Simulation summary

Zn₂CdSe₃ (space group P3m1, No. 156), uniaxial strain ε = +1% along [112̄0]
functional: PET-MAD-S 1.6 (machine-learned potential)
volume per atom: 24.8 Å3/atom

MoW₂GeSi₅ (space group Fmm2, No. 42), biaxial ε∥ = +0.8%, (001) plane
functional: PET-OMAD-S (machine-learned potential)
volume per atom: 13.8 Å3/atom